DFT results

1. initially clean β-Si3N4(10-10) surface after adsorption of 0.8 HBr molecules per nm², 1.32 nm² surface cell: r2SCAN+rVV10 (remark: a rebuilt layer, which a real surface needn't reach) average Bader charge on added H atoms coordinated to 1 N 0.45 e, average H–N distance for added H with 1 bonded N neighbours 1.017 Å
2. pristine 4H-SiC(11-20) slab after HCl adsorption at 14.9 per nm², 1.07 nm² surface cell: r2SCAN+rVV10 (remark: a rebuilt layer, which a real surface needn't reach) average Bader charge on added Cl atoms coordinated to 1 Si -0.77 e, average Cl–Si distance for added Cl with 1 bonded Si neighbours 2.049 Å
3. diamond(100)-2×1 with two H per dimer (one per atom) and an adsorbed HF coverage of 2.0 nm⁻², 1.01 nm² surface cell: r2SCAN+rVV10 (remark: a rebuilt layer, which a real surface needn't reach) average Bader charge on added F atoms coordinated to 1 C -0.69 e, average F–C distance for added F with 1 bonded C neighbours 1.432 Å